Computed values

DFT-r2SCAN gives tetragonal tin titanium oxide (Sn2TiO4) (P42/mbc) ((001)-plane biaxial strain: +4.5%) an effective mass of electrons of 1.11 mₑ.
DFT-HSE06 predicts that Li2SrSe2 (P-3m1) has an effective mass of electrons of 0.59 mₑ.
TASK predicts that Pb3Zn3S2Se4 (P3m1) has an effective mass of electrons of 0.89 mₑ.
DFT (LDA) gives monoclinic C5H6N4O (P21) an effective mass of electrons of 4.89 mₑ.